{"compound": "Ba2Cu3F10", "space_group": "C2/m, monoclinic", "method": "r2SCAN+U", "nearest neighbours (Cu–F) [Å]": 1.84, "nearest neighbours (Ba–F) [Å]": 2.59}
{"compound": "LaNiRhGaSn", "space_group": "P4/nmm, tetragonal", "method": "r2SCAN meta-GGA", "nearest neighbours (Ni–Ga) [Å]": 2.45, "nearest neighbours (Ni–Sn) [Å]": 2.54, "nearest neighbours (Rh–Sn) [Å]": 2.62, "nearest neighbours (La–Ga) [Å]": 3.26}
{"compound": "C10H18O4S2", "space_group": "P2_1/c, monoclinic", "method": "r2SCAN+rVV10", "mean Bader basin volume (C) [Å³]": 9.6, "mean Bader basin volume (H) [Å³]": 6.5, "mean Bader basin volume (O) [Å³]": 17.9, "mean Bader basin volume (S) [Å³]": 6.2}
{"compound": "Eu(SCN)2", "space_group": "C2/c, monoclinic", "method": "r2SCAN meta-GGA", "bulk modulus [GPa]": 29}
{"compound": "Ba3MnPuS6", "space_group": "R-3c", "method": "r2SCAN+rVV10", "energy of formation [eV/atom]": -2.1}
{"compound": "RbGeIO6", "space_group": "P312, trigonal", "method": "r2SCAN meta-GGA", "nearest neighbours (I–O) [Å]": 1.89, "nearest neighbours (Ge–O) [Å]": 1.91, "nearest neighbours (Rb–O) [Å]": 2.88}
{"compound": "V4SiSe4S4", "space_group": "F-43m, cubic", "method": "r2SCAN meta-GGA", "band centre from the valence band top (filled shells, S 3p) [eV]": -3.35}
{"compound": "LaPd12Bi3", "space_group": "P4/mmm, tetragonal", "method": "r2SCAN meta-GGA", "colour CIELAB (L*)": 82, "colour CIELAB (a*)": 0.00, "colour CIELAB (b*)": 2, "colour CIELAB (C*)": 2}
{"compound": "Li2Sc2IrPdSn2", "space_group": "P-4m2, tetragonal", "method": "r2SCAN meta-GGA", "states at the Fermi level per eV per atom of its element (Sc 3d)": 0.81, "states at the Fermi level per eV per atom of its element (Ir 5d)": 0.48, "states at the Fermi level per eV per atom of its element (Pd 4d)": 0.082, "states at the Fermi level per eV per atom of its element (Sn 5s)": 0.013, "states at the Fermi level per eV per atom of its element (Sn 5p)": 0.40}
{"compound": "Ca3LaY2Te6", "space_group": "C2/m, monoclinic", "method": "r2SCAN+rVV10", "mean Bader basin volume (Ca) [Å³]": 14.6, "mean Bader basin volume (La) [Å³]": 24.3, "mean Bader basin volume (Y) [Å³]": 17.6, "mean Bader basin volume (Te) [Å³]": 44.7}
{"compound": "BiGaTe3", "space_group": "P2_1/m, monoclinic", "method": "r2SCAN+rVV10", "mean Bader charge (Bi) [e]": 0.80, "mean Bader charge (Ga) [e]": 0.70, "mean Bader charge (Te) [e]": -0.50}
{"compound": "TaFeNiRh", "space_group": "Pmmm, orthorhombic", "method": "r2SCAN meta-GGA", "net moment [μB/atom]": 0.5}